First-principles data

Task: estimate the HSE06 result for the (001) surface of Pt2Pd5 [C2/m] (12.2 Å film) (remark: doubtful: it includes the strain energy of another functional's geometry).
Answer: specific surface energy 1.60 J/m²